First-principles data

Compound & Symmetry & System & Functional & Remark & ΔE$_{sub}$ [eV] \\
\hline
MgPd$_{14}$Sb & No. 123 & In$_\text{Pd}$ center (site 1 of 5), 1 in 28 & BLYP & doubtful: it includes the strain energy of another functional's geometry & -1.5 \\
chalcopyrite ZnGeAs$_{2}$ & No. 122 & Fe$_\text{Ge}$ center, 1 in 8 & TM & doubtful: it includes the strain energy of another functional's geometry & 1.6 \\
MgHfIr$_{2}$ & No. 123 & Zn$_\text{Mg}$ center, 1 in 8 & BEEF-vdW & - & 0.4 \\
YPtSn & No. 157 & Ta$_\text{Y}$ center, 1 in 9 & r2SCAN & - & 2.8 \\
Mg$_{3}$Y$_{3}$Ir$_{2}$Zn & No. 157 & Zr$_\text{Y}$ center, 1 in 9 & PBEsol & - & 0.4 \\
MgZrRhAl & No. 216 & Si$_\text{Al}$ center, 1 in 8 & r2SCAN+SOC & - & 0.8 \\
SrLaAsSe & No. 160 & P$_\text{Se}$ center, 1 in 7 & r2SCAN & - & 2.7 \\
Sr$_{2}$Rh$_{4}$NiSb$_{3}$ & No. 21 & Ag$_\text{Rh}$ center (site 2 of 3), 1 in 12 & r2SCAN & - & 1.2 \\
Y4AlS3 & Cmmm & In substituting for Al, 1 in 4 & PBEsol & - & -0.1 \\
Ag$_{5}$Al$_{3}$ & No. 115 & Si$_\text{Al}$ center (next to 8 Ag and 4 Al), 1 in 12 & WC & doubtful: it includes the strain energy of another functional's geometry & 0.8 \\
TlCdZrF$_{7}$ & No. 63 & In$_\text{Cd}$ center, 1 in 4 & LDA & doubtful: it includes the strain energy of another functional's geometry & 0.8 \\
NiB$_{4}$ & No. 166 & P$_\text{B}$ center (7-fold site), 1 in 52 & SevenNet-l3i5 (machine-learned potential) & - & -0.5 \\
ZrNb$_{3}$N$_{4}$ & No. 187 & P$_\text{N}$ center (next to 6 Nb), 1 in 16 & r2SCAN+SOC & - & 3.3 \\
La₂FeSnO₆ & No. 148 & zirconium substituting for lanthanum, 1-in-6 replacement & HSE06 & not the ground state & 1.5 \\
La$_{2}$ZnPtO$_{6}$ & No. 12 & Al$_\text{Zn}$ center, 1 in 4 & r2SCAN & doubtful & -2.8 \\
RuCo$_{2}$NiAl$_{4}$ & No. 123 & Mn$_\text{Ru}$ center, 1 in 4 & SevenNet-0 (machine-learned potential) & - & 0.8 \\
Ti$_{4}$Pt$_{3}$NiGe$_{4}$ & No. 38 & P$_\text{Ge}$ center (next to 4 Pt), 1 in 8 & r2SCAN & - & 0.4 \\
Ti$_{2}$CoPd & No. 123 & Hf$_\text{Ti}$ center, 1 in 16 & PBEsol & - & 0.1 \\
SiTe2 & C2/c & B substituting for Si, 1 in 12 & LDA & - & 1.4 \\
ZrTiTe3 & P-1 & Br substituting for Te (4-fold site), 1 in 18 & MS1 & doubtful: it includes the strain energy of another functional's geometry & 0.2 \\
TiTaO$_{4}$ & No. 35 & Sn$_\text{Ti}$ center (site 2 of 3), 1 in 6 & PBEsol & - & 4.6 \\
Pd$_{12}$AgSn$_{3}$ & No. 123 & Pb$_\text{Sn}$ center (site 1 of 2), 1 in 6 & r2SCAN+SOC & doubtful: it includes the strain energy of another functional's geometry & 0.8 \\
Hf$_{2}$Co$_{3}$NiSi$_{4}$ & No. 115 & Ta$_\text{Hf}$ center, 1 in 8 & PBEsol & - & 1.3 \\
Sr$_{2}$AuZn$_{3}$ & No. 69 & Cd$_\text{Zn}$ center (site 2 of 2), 1 in 18 & PET-OMat-S (machine-learned potential) & - & 0.0 \\